Simulation summary

Formula  Theory  d_NN(Zn) at the step foot [Å]  q_Bader at the step foot [e]  Hirshfeld local magnetic moment magnitude at the bottom of the step [μ_B]
one adsorbed copper atom at a step with a triangular microfacet (B type) on the (0001) surface of zinc  r²SCAN+rVV10  2.35  -0.15  0.00